Compound; Space group; System; Method; Remark; Result
otherwise clean (2×4)-reconstructed (001) surface of GaP with mixed dimers; -; reaction CH3* + H* → CH4(g) (recombinative desorption) at the two atoms of one dimer (Ga-CH3 and P-H), slab model with a 2.36 nm² lateral cell; transition-state theory on r2SCAN+rVV10; "this method missed its lab check on barriers; a higher saddle may lie on the way; the surface rearranged as it relaxed"; "log10 of the rate constant of crossing the barrier in s⁻¹ (400 °C) 1.5; log10 of the rate constant of crossing the barrier in s⁻¹ (550 °C) 3.6; log10 of the rate constant of crossing the barrier in s⁻¹ (700 °C) 5.1"
wurtzite GaN with Sc on 33.3% of the cation sites; -; (0001) film at -1% biaxial strain, one quasi-random Ga32Sc16N48 cell, lowest unconstrained path found for polarization reversal in 48 formula units; r2SCAN+rVV10; not checked against measurements; switching barrier 90.3 meV per formula unit
bare W(110) surface; -; "reaction Zr(NMe2)4 → C8H23N4Zr* + H* (by C-H scission; Zr(NMe2)4 = tetrakis(dimethylamido)zirconium) at a full inhibitor layer of aniline (bound by aniline → C6H6N* + ½ H2; 2.0 per nm²), less one molecule per cell,, 10 Pa gas pressure, 1.48 nm² cell"; transition-state theory on r2SCAN+rVV10; "not checked against measurements; from a constrained structure, not a true saddle; with estimated vibrations"; "log10 of the net rate per site in s⁻¹, ignoring competing reactions (150 °C) 4.2; log10 of the net rate per site in s⁻¹, ignoring competing reactions (250 °C) 4.1; log10 of the net rate per site in s⁻¹, ignoring competing reactions (350 °C) 4.1"
isolated neutral N–Ru diatomic system; -; ΔE = E_pair − ΣE_atom, lowest electronic state identified; scalar-relativistic MP2; not checked against measurements; "interaction energy (1 Å apart) 26.56 eV; interaction energy (1.1 Å apart) 11.31 eV; interaction energy (1.2 Å apart) 2.530 eV; interaction energy (1.3 Å apart) -2.514 eV"
Al0.83Sc0.17N (wurtzite), In content 12.5% of cation sites; -; 0 GPa, one Al34Sc8In6N48 quasirandom supercell, spatially uniform +P to −P switching through P6_3/mmc; HSE06 on r2SCAN+rVV10 geometries; not checked against measurements; switching barrier 195.2 meV per formula unit
NH2/NH3-terminated GaN(0001) (3:1, one ligand on every top Ga) after NH2-to-F exchange at 5.7 sites/nm²; -; periodic surface cell, 1.05 nm² in area; r2SCAN+rVV10; "from a provisional projection; the polar slab has an unscreened field"; "mean ICOHP of the intact back bonds to N before the modification (surface Ga bonded to 1 F of the added atoms) -5.63 eV; mean ICOHP of the intact back bonds to N after the modification (surface Ga bonded to 1 F of the added atoms) -5.79 eV"
AuTl2; I4/mcm; relaxed using the r2SCAN functional; PBEsol + Boltzmann transport with a constant relaxation time; the same calculation in r2SCAN missed its lab check on Hall coefficients for a constant mean free path; "ordinary weak-field Hall coefficient at 295 K (negative if electron-like) (field along a) -4.09 ×10⁻¹⁰ m³/C; ordinary weak-field Hall coefficient at 295 K (negative if electron-like) (field along c) -0.467 ×10⁻¹⁰ m³/C; ordinary weak-field Hall coefficient at 295 K (negative if electron-like) (averaged over directions) -2.88 ×10⁻¹⁰ m³/C"
one Mo atom on unsupported monolayer h-BN with a hole formed by removing one N and its three neighbours, its 6 rim atoms replaced with O; -; -; r2SCAN+rVV10; this method missed its lab check; "binding energy (at its deepest site, against the free atom, positive if bound) 0.42 eV; energy relative to bulk Mo (at its deepest site) 5.58 eV; energy relative to an adatom on the pristine sheet (at its deepest site) -0.17 eV"
a-In–Ga–Zn–O with cation ratio In:Ga:Zn = 2:1:1; -; "Ga atom (bonded to 4 O; 3.21 Å from the defect) at interstitial H (charge +1; as a hydroxyl; nearest metals In at 2.6 Å, In at 2.7 Å, In at 2.7 Å, Zn at 2.8 Å and Ga at 3.2 Å)"; HSE06 on r2SCAN geometries; "such values missed their lab check; a learned potential made the glass; the sign means little, as η is near 1"; quadrupole coupling C_Q of ⁷¹Ga 16.6 MHz
slab model of the antipolar orthorhombic Pbca ZrO2 (100) surface (free-standing, 6 cation layers); -; indexed with a = 10.1 Å, b = 5.3 Å, c = 5.1 Å, coverage of 1 HCl per 27 Å² on each surface; one-shot HSE06 on r2SCAN+rVV10 orbitals and geometries; "not checked against measurements; sensitive to the arrangement of H; the k-mesh can miss a band edge"; "ionisation energy (mean of both faces) 8.50 eV; electron affinity (mean of both faces) 3.56 eV; calculated band gap (counting any surface states) 4.93 eV"
interstitial H in a non-crystalline In-Ga-Zn mixed oxide (In:Ga:Zn = 1:4:1 by moles of metal); -; averaged over samples; HISS + transition-state theory with r2SCAN prefactors; "a learned potential made the glass; the activation energy is too high, to judge by measurements"; "log10 of the defect's diffusivity in cm²/s (at 100 °C, Fermi level at the conduction band minimum, with trapping at charge -1) -24.4; log10 of the defect's diffusivity in cm²/s (at 200 °C, Fermi level at the conduction band minimum, with trapping at charge -1) -19.5; log10 of the defect's diffusivity in cm²/s (at 300 °C, Fermi level at the conduction band minimum, with trapping at charge -1) -16.3; log10 of the defect's diffusivity in cm²/s (at 400 °C, Fermi level at the conduction band minimum, with trapping at charge -1) -14.0"
gaseous TiCl3(NH2); -; name: amidotrichlorotitanium; CCSD(T)//ωB97X-D3(BJ); not checked against measurements; "vertical ionization energy 10.52 eV; adiabatic ionization energy 9.85 eV; vertical electron affinity 1.62 eV; adiabatic electron affinity 2.14 eV"
(21-30) 180° domain wall in wurtzite Al0.083Ga0.917N; -; IDB* inversion domain boundary, kinks every 2½ unit cells, wall step by motion of these kinks, one realization of random disorder on 216 sites; LDA on r2SCAN+rVV10 geometries; not checked against measurements; wall energy 381 mJ/m²
(CF3)2CHOH⁺(g) → CF3CH(O)CF3⁺(g, rearranged) + H(g); -; parent molecule: hexafluoroisopropanol; ωB97M-V//ωB97X-D3(BJ); not checked against measurements; dissociation energy at 0 K 1.39 eV
α-cristobalite SiO2(101) with a single-silanol density of 4.9 nm⁻²; -; band of the bend of OH bonded to Hf and Si (one mode per cell) at the reacting site before the step O-HfCl3* + NH3 → O-HfCl2(NH2)* + HCl (earlier: HfCl4 binds at O-H and loses Cl as HCl), computational cell 1.6 nm² in area; GGA-PBEsol; such values missed their lab check in r2SCAN+rVV10; harmonic wavenumber 1142 cm-1
the gas-phase reaction MoOCl3 → MoOCl2 + Cl; -; -; ωB97M(2)//PBE0-D3(BJ); -; bond dissociation enthalpy at 298 K 325.2 kJ/mol